First-principles data

When Pt6Si3Ge (C2/m) is calculated with DFT (PBEsol), the mean bond length at the Ge site for 7-fold coordination is 2.610 angstrom and the mean bond length at the Si site for 7-fold coordination is 2.514 angstrom.